DFT results

Formula & Symmetry & Functional & Result \\
\hline
Mg$_{6}$Ag$_{2}$Zn & P-3m1, no. 164 & DFT (r2SCAN) & ρλ product along the least favorable axis 13.2 ×10⁻¹⁶ Ω m² \\
SrNi$_{2}$Pt & R-3m, no. 166 & DFT (r2SCAN) & ρλ product along the least favorable axis 73.8 ×10⁻¹⁶ Ω m² \\
Sc$_{4}$IrZnGa$_{2}$ & R-3m, no. 166 & DFT (r2SCAN) & ρλ product along the least favorable axis 22.1 ×10⁻¹⁶ Ω m² \\
Ba$_{4}$YMg$_{5}$ & P4/mmm, no. 123 & DFT (r2SCAN) & ρλ product along the least favorable axis 36.2 ×10⁻¹⁶ Ω m²; degree of transport spin polarisation -2 % \\